intermediate in the aqueous cleavage of the Si-C bond of SiF3-CH2SiH3 (a cluster model of SiC or SiCO) by OH⁻, 3 further explicit waters, etchant at 1 mol/L, associative path; at this point: adduct by ωB97M-V/SMD//B3LYP-D4 => Wiberg bond index of the Si–C bond to the leaving group 0.74, partial charge on the central Si from IAO population analysis 1.91 e, IAO charge on the leaving C -1.13 e, WBI(Si–O, new bond) 0.68
the second transition state in the aqueous cleavage of the Si-C bond of SiF3-CH3 (a cluster model of a low-k organosilicate) by water, 2 further explicit waters, in pure water, associative path; at this point: H transfer by ωB97M-V/SMD//B3LYP-D4 => Wiberg bond index of the Si–C bond to the leaving group 0.79, partial charge on the central Si from IAO population analysis 1.95 e, IAO charge on the leaving C -0.96 e
first transition state in the aqueous cleavage of the Si-C bond of Si(OH)3-CH2SiH3 (a cluster model of SiC or SiCO) by HF2⁻, 2 further explicit waters, etchant at 1 mol/L, associative path; at this point: Si-F forms by ωB97M-V/SMD//B3LYP-D4 => Wiberg bond index of the Si–C bond to the leaving group 0.76, partial charge on the central Si from IAO population analysis 1.82 e, IAO charge on the leaving C -1.12 e, Wiberg bond order (WBO) of the forming silicon–fluorine bond 0.19
second transition state in the aqueous cleavage of the Si-C bond of SiF3-CH3 (a cluster model of a low-k organosilicate) by F⁻, 4 further explicit waters, etchant at 1 mol/L, associative path; at this point: Si-O forms by ωB97M-V/SMD//B3LYP-D4 => Wiberg bond index of the Si–C bond to the leaving group 0.76, partial charge on the central Si from IAO population analysis 1.93 e, IAO charge on the leaving C -0.94 e, Wiberg bond order (WBO) of the forming silicon–oxygen bond 0.11